hybrid DFT (HSE06) predicts that V6N2O (P-31m) (remark: doubtful: it includes the strain energy of another functional's geometry) has a formation energy of -1.03 eV/atom. PET-OMAD-S+D3(BJ) (machine-learned potential) predicts that BaPb2V6O18 (C2) (+1.5% shear strain between [001] and [010]) (remark: without LO-TO splitting) has a highest zone-center phonon frequency of 962 cm-1.